Calculated properties

Calculations on the N_O-N_O complex in periclase (magnesium monoxide) (charge +2, spin 1, about D2h symmetry, nucleus: Mg with 5 O at 2.03 to 2.11 Å and 1 N at 2.34 Å, 2.34 Å from the atom with the most spin, mean of 4 alike) with DD-PBE0 on HSE06 geometries yield a ²⁵Mg nuclear quadrupole coupling constant of 4.52 MHz and a Voronoi spin population of the atom of 0.025 electrons.